DFT results

Calculations on the reaction Al(acac)2* + F* + Hacac(g) → Al(acac)3* + HF(g) at a top Al atom (originally bonded to 3 O and 3 F) on fluorinated α-Al2O3(0001), with 15.3 F per nm² (1.37 nm² cell) with HSE06-D3(BJ)//r2SCAN+rVV10 (remark: not checked against measurements; a state may be metastable) yield a reaction energy of ligand uptake of 0.69 eV.
Calculations on the PH₂* → PH* + H* step on ruthenium/silicon-terminated CsCl-type RuSi(110) with optB88-vdW//rev-vdW-DF2 (remark: not checked against measurements) yield an energy of reaction with all species adsorbed separately of 0.32 eV.
With DD-PBE0, we obtain for oxygen interstitial in a-Ga₂O₃ (at the position where it settles into a peroxide moiety at charge 0, one O bridging Ga atoms at 2.07 and 2.08 Å, the other bridging Ga atoms at 1.92 and 1.96 Å) (remark: a learned potential made the glass; not checked against measurements, and a related check on crystals missed; a single hole may be bound too weakly; one site in one model) a transition level ε(0/−1) measured down from the CBM of 1.73 eV, a transition level ε(−1/−2) measured down from the CBM of 2.39 eV, a transition level ε(0/−1) measured from the VBM of 3.00 eV and a transition level ε(−1/−2) measured from the VBM of 2.34 eV.
With rev-vdW-DF2, we obtain for the surface reaction CH₃C(O)₂CHC(CH₃)O_ads → CH₃C(CH)O_ads + CH₃C(O)O_ads over Ir(211) (remark: this method missed its lab check) an activation barrier relative to the adsorbed reactant of 0.29 eV.